Simulation summary

DFT (PBE) run on TaScO4 in P21/c finished: minimum first-shell coordination distance d_min of Sc = 2.063 Å, longest center-to-vertex distance in the Sc coordination polyhedron = 2.244 Å